{"compound": "hydroxylated tetragonal SrTiO3(001) surface with SrO termination in reconstructed form, carrying OH that bridge two Sr and lattice OH, after 0.8 HF per nm² have adsorbed", "system": "lateral cell area of 1.21 nm²", "method": "r2SCAN+rVV10", "remark": "a rebuilt layer, which a real surface needn't reach; from a provisional projection", "mean F-Sr ICOHP (added F bonded to 2 Sr) [eV]": -0.96, "mean F-Sr bond order ICOBI (added F bonded to 2 Sr)": 0.11}